DFT results

With HSE06-D3(BJ)//r2SCAN+rVV10, we obtain for the ligand transfer F* + HCl → Cl* + HF, which hands Cl to a top In atom (originally bonded to 6 F) on InF3(01-12) (1.17 nm² supercell) (remark: not checked against measurements) an energy of the most strongly bound state found (relative to the separated reactants) of -1.49 eV and a reaction energy (from the most strongly bound state found to the separated products) of 1.05 eV. With r2SCAN+rVV10, we obtain for the ligand transfer F* + SiHCl3 → Cl* + SiHFCl2, which hands Cl to a top La atom (originally bonded to 9 F) on LaF3(0001) (1.33 nm² supercell) (remark: not checked against measurements) an energy of the most strongly bound state found (relative to the separated reactants) of -1.37 eV. With ωB97M-V//r2SCAN+rVV10, we obtain for the ligand transfer F* + Zn(acac)2 → acac* + ZnF(acac), which hands acac to the added Al atom (originally bonded to 5 F) on α-AlF3(01-12) plus one AlF3 unit (1.92 nm² supercell) (remark: not checked against measurements) an energy of the most strongly bound state found (relative to the separated reactants) of -2.94 eV. Calculations on the ligand transfer F* + SiCl2(CH3)2 → Cl* + SiFCl(CH3)2, which hands Cl to the added Ga atom (originally bonded to 6 F) on GaF3(01-12) with one added GaF3 unit (2.01 nm² supercell) with HSE06-D3(BJ)//r2SCAN+rVV10 (remark: not checked against measurements) yield an energy of the most strongly bound state found (relative to the separated reactants) of -2.01 eV. Calculations on the ligand transfer F* + Al(CH3)3 → CH3* + AlF(CH3)2, which hands CH3 to a top Zn atom (originally bonded to 4 F and 1 O) on fluorinated wurtzite ZnO(10-10), with 11.9 F per nm² (1.34 nm² cell) with r2SCAN+rVV10 (remark: not checked against measurements; the surface is metastable, as it has a lower form) yield an energy of the most strongly bound state found (relative to the separated reactants) of -2.47 eV and a reaction energy (from the most strongly bound state found to the separated products) of 1.93 eV. Calculations on the ligand transfer F* + AlCl(CH3)2 → Cl* + AlF(CH3)2, which hands Cl to a top Hf atom (originally bonded to 6 F) on HfF4(100) (1.52 nm² supercell) with RPBE//r2SCAN+rVV10 (remark: not checked against measurements) yield an energy of the most strongly bound state found (relative to the separated reactants) of -0.33 eV and a reaction energy (from the most strongly bound state found to the separated products) of 0.48 eV. Calculations on the ligand transfer F* + Al(C2H5)3 → C2H5* + AlF(C2H5)2, which hands C2H5 to a top Hf atom (originally bonded to 5 F and 3 O) on fluorinated (-111) surface of monoclinic HfO2 with 18.3 F atoms per nm² (1.31 nm² supercell) with RPBE//r2SCAN+rVV10 (remark: not checked against measurements; the starting site has a lower form; the surface is metastable, as it has a lower form) yield an energy of the most strongly bound state found (relative to the separated reactants) of -0.09 eV and a reaction energy (from the most strongly bound state found to the separated products) of 0.49 eV.